monoclinic Mg2Ge2Sb3P (C2) by DFT (r2SCAN) → avg. NN distance at the Mg site (4 neighbors) 2.753 Å
monoclinic MgCd2SSe2 (Cm) by hybrid DFT (HSE06) → avg. NN distance at the Mg site (4 neighbors) 2.544 Å
monoclinic Cd2Mg8Se3STe6 (Pm) by DFT (r2SCAN) → avg. NN distance at the Mg site (4 neighbors) 2.688 Å
monoclinic Mg3Hg2ZnTe6 (Cm) by DFT (r2SCAN) → avg. NN distance at the Mg site (4 neighbors) 2.791 Å
monoclinic Mg3Cd2S2Te3 (Cm) by DFT (r2SCAN) → avg. NN distance at the Mg site (4 neighbors) 2.676 Å
Li2MgSiS2Te2 (C2) by DFT (PBEsol) → avg. NN distance at the Mg site (4 neighbors) 2.654 Å
monoclinic Mg6TeSe5 (C2/m) by DFT (PBEsol) → avg. NN distance at the Mg site (4 neighbors) 2.741 Å
monoclinic MgZrSi2O7 (C2) by hybrid DFT (HSE06) → avg. NN distance at the Mg site (4 neighbors) 2.087 Å
Mg3Zn3S2Se4 (Cm) by hybrid DFT (HSE06) → avg. NN distance at the Mg site (4 neighbors) 2.506 Å
monoclinic Mg5ZnS2Te4 (Cm) by DFT (r2SCAN) → avg. NN distance at the Mg site (4 neighbors) 2.678 Å
MgTiGe2O7 (C2) by hybrid DFT (HSE06) → avg. NN distance at the Mg site (4 neighbors) 2.021 Å